## monoclinic HfO2 in P21/c, carbon-magnesium pair (C_O–Mg_Hf), charge 0, spin 1, on the O site with 3 Hf at a mean 2.08 Å, about C1 symmetry, nucleus: O with 3 Hf at 2.13 to 2.18 Å and 1 Mg at 2.29 Å, 2.68 Å from the atom with the most spin
HSE06 results
remark: the ground state is unsure
principal component of A(¹⁷O) with the smallest absolute value: -8.35 MHz
intermediate-magnitude principal value of the ¹⁷O hyperfine tensor: -8.89 MHz
¹⁷O principal hyperfine coupling constant (largest in magnitude): -16.7 MHz
core-polarization contribution to the ¹⁷O isotropic hyperfine coupling constant: 2.09 MHz

## aniline adsorbed on Si(100)-(2×1), with one Br on each dimer atom, coverage 0.85 per nm², intact
ωB97M-V//r2SCAN+rVV10 results
remark: not checked against measurements
adsorption energy E_ads (negative = exothermic): -0.49 eV

## HfSiO4 in I41/amd, Er on Hf's site
DD-RSH-CAM results
remark: a lower state may be missing; a charge may not be stable; this method missed its lab check on levels
ZPL of the conduction-band-to-defect transition (initial charge state 0): 7.41 eV
d_FC (electron capture, initial charge state 0): 1.46 eV
mean phonon energy ħω for electron capture at q = 0: 77 meV
lower-bound Huang-Rhys factor for capture of an electron by the defect with charge 0: 19.0
classical barrier for nonradiative electron capture in the 0 charge state: 6.06 eV
emission peak energy for radiative electron capture in charge state 0: 5.95 eV

## gas-phase dissociative electron attachment e⁻ + Cu(nacnac)(CNMe) → Cu(CNMe) + nacnac⁻, CNMe: methyl isocyanide, nacnac: N,N'-dimethyl-2,4-pentanediiminato
PBE0-D3(BJ)//ωB97X-D3(BJ) results
remark: not checked against measurements
thermochemical threshold at 0 K: 2.55 eV